Computed values

formula	space group	case	functional	Os isomer shift relative to a ¹⁸⁹Ir source [mm/s]
Sm3Os2O10	P-1	189Os Mössbauer spectrum	DFT-r2SCAN	-0.87